{"compound": "O6 Pb1 Sr2 Zr1", "space_group": "Fm-3m, cubic", "method": "DFT (PBE)", "hole mass (harmonic mean over directions) [m_e]": 1.312}
{"compound": "Al1 In1 N4 Sc2", "space_group": "P2/m, monoclinic", "system": "+2.25% [001] uniaxial strain", "method": "DFT (PBE)", "remark": "doubtful", "hole mass (harmonic mean over directions) [m_e]": 0.706}
{"compound": "Si11 Sn1", "space_group": "C2, monoclinic", "method": "GFN1-xTB (tight binding)", "remark": "doubtful: the gap is so narrow that the bands may be inverted", "hole mass (harmonic mean over directions) [m_e]": 0.274}
{"compound": "InB5Al2N8", "space_group": "I-4m2", "method": "DFT (PBEsol)", "remark": "doubtful", "hole mass (harmonic mean over directions) [m_e]": 0.882}
{"compound": "Ga2 In2 Se3 Te1", "space_group": "P3m1, trigonal", "method": "PBE+D4", "hole mass (harmonic mean over directions) [m_e]": 0.140}
{"compound": "Al2 N1 P1", "space_group": "P-6m2, hexagonal", "method": "DFT (PBE)", "hole mass (harmonic mean over directions) [m_e]": 1.333}
{"compound": "Cl2 O1 Sr2", "space_group": "Cmmm, orthorhombic", "system": "fixed Ba2OCl2 cell", "method": "DFT (LDA)", "remark": "doubtful", "hole mass (harmonic mean over directions) [m_e]": 2.203}
{"compound": "Ge1 N4 Si2", "space_group": "P21/m, monoclinic", "system": "(001) in-plane biaxial strain of -1%", "method": "DFT (PBEsol)", "hole mass (harmonic mean over directions) [m_e]": 1.171}
{"compound": "Ge1 S3 Se1 Sn1", "space_group": "P1, triclinic", "system": "+3% (001) biaxial strain, out-of-plane dimension fixed", "method": "DFT (r2SCAN)", "remark": "doubtful", "hole mass (harmonic mean over directions) [m_e]": 1.283}
{"compound": "O8 Si3 Ti1", "space_group": "P3, trigonal", "method": "revPBE", "remark": "doubtful", "hole mass (harmonic mean over directions) [m_e]": 2.152}
{"compound": "Li1 Na1 Nb2 O6", "space_group": "R3, rhombohedral", "system": "(0001) in-plane biaxial strain of -2%", "method": "DFT (r2SCAN)", "hole mass (harmonic mean over directions) [m_e]": 2.318}
{"compound": "WMoO6", "space_group": "P21/m", "method": "DFT (PBE)", "hole mass (harmonic mean over directions) [m_e]": 1.757}
{"compound": "As1 B3 P2", "space_group": "I-4m2, tetragonal", "system": "+1% [100] uniaxial strain, lateral dimensions fixed", "method": "DFT (r2SCAN)", "hole mass (harmonic mean over directions) [m_e]": 0.255, "energy relative to the unstrained cell [meV/atom]": 1.401, "uniaxial stress, positive in tension [GPa]": 3.784}
{"compound": "Ba3 O9 Ti2 Zr1", "space_group": "Cmmm, orthorhombic", "method": "PW91", "remark": "doubtful", "hole mass (harmonic mean over directions) [m_e]": 1.317}
{"compound": "Hg1 S2 Zn1", "space_group": "P63mc, hexagonal", "system": "at 3 GPa", "method": "PBE+U", "hole mass (harmonic mean over directions) [m_e]": 0.262}
{"compound": "Al1 As3 Ga1 In1", "space_group": "Imm2, orthorhombic", "method": "PBEsol+D3(BJ)", "hole mass (harmonic mean over directions) [m_e]": 0.089}
{"compound": "Br1 Cl2 Cs3 I1 K1", "space_group": "P4/mmm, tetragonal", "system": "+3% [001]/[100] shear strain", "method": "DFT (PBEsol)", "remark": "doubtful", "hole mass (harmonic mean over directions) [m_e]": 1.022}
{"compound": "Sc3AlO6", "space_group": "Cm", "system": "on the lattice of Ga3AlO6", "method": "DFT (PBE)", "hole mass (harmonic mean over directions) [m_e]": 1.892}
{"compound": "Ag1 Au1 Bi2 K4", "space_group": "C2/m, monoclinic", "system": "(100) in-plane biaxial strain of +1%", "method": "DFT (PBEsol)", "hole mass (harmonic mean over directions) [m_e]": 1.131, "energy relative to the unstrained cell [meV/atom]": 0.467, "mean in-plane stress, positive in tension [GPa]": 0.236}
{"compound": "ScAlN2", "space_group": "Cm", "system": "-1% biaxial strain in the (010) plane", "method": "DFT (r2SCAN)", "hole mass (harmonic mean over directions) [m_e]": 2.711}
{"compound": "Cu1 N2 Rb1 Ti1", "space_group": "P-4m2, tetragonal", "system": "+3% [100] uniaxial strain, lateral dimensions fixed", "method": "DFT (PBE)", "hole mass (harmonic mean over directions) [m_e]": 1.215}
{"compound": "Hf1 O9 Pb3 Ti1 Zr1", "space_group": "P3m1, trigonal", "system": "+2% (0001) biaxial strain, out-of-plane dimension fixed", "method": "GLLB-SC", "hole mass (harmonic mean over directions) [m_e]": 0.942}
{"compound": "α-LaB3O6", "system": "(001) in-plane biaxial strain of -1.2%", "method": "DFT (PBEsol)", "remark": "doubtful", "hole mass (harmonic mean over directions) [m_e]": 1.758}
{"compound": "La1 O1 S1", "space_group": "Cmce, orthorhombic", "system": "+1.5% [100] uniaxial strain", "method": "PBEsol+D3(BJ)", "remark": "doubtful", "hole mass (harmonic mean over directions) [m_e]": 0.829}
{"compound": "Fe2 Ge1 S2 Se1", "space_group": "Pc, monoclinic", "system": "-1.6% [001] uniaxial strain", "method": "AM05", "remark": "doubtful", "hole mass (harmonic mean over directions) [m_e]": 0.559}
{"compound": "Ni1 O2 Zn1", "space_group": "P1, triclinic", "method": "DFT (PBE)", "remark": "doubtful: the gap is so narrow that the bands may be inverted", "hole mass (harmonic mean over directions) [m_e]": 0.485}
{"compound": "Ga5AlN6", "space_group": "Cm", "method": "DFT (r2SCAN)", "hole mass (harmonic mean over directions) [m_e]": 0.477}
{"compound": "Br4 Tl1 Y1", "space_group": "Cmmm, orthorhombic", "method": "WC", "hole mass (harmonic mean over directions) [m_e]": 0.586}
{"compound": "Mo1 N2 O2 Ti1", "space_group": "C2/m, monoclinic", "system": "(010) in-plane biaxial strain of -0.5%", "method": "GLLB-SC", "remark": "doubtful", "hole mass (harmonic mean over directions) [m_e]": 2.115}
{"compound": "Cd1 Ge1 O2", "space_group": "Pnma, orthorhombic", "method": "GLLB-SC", "hole mass (harmonic mean over directions) [m_e]": 1.200}
{"compound": "chalcopyrite ZnGeP2", "space_group": "I-42d, tetragonal", "system": "+1.5% [001] uniaxial strain, lateral dimensions fixed", "experiment": "unstrained ZnGeP2 (I-42d): hole mass 0.5 m_e (260 to 430 K, transport)", "method": "optB88-vdW", "hole mass (harmonic mean over directions) [m_e]": 0.155}
{"compound": "Ge3Si3N8", "space_group": "R3", "system": "-2.4% biaxial strain in the (10-10) plane, other dimensions held", "method": "DFT (PBEsol)", "remark": "doubtful", "hole mass (harmonic mean over directions) [m_e]": 1.380, "energy relative to the unstrained cell [meV/atom]": 22.00}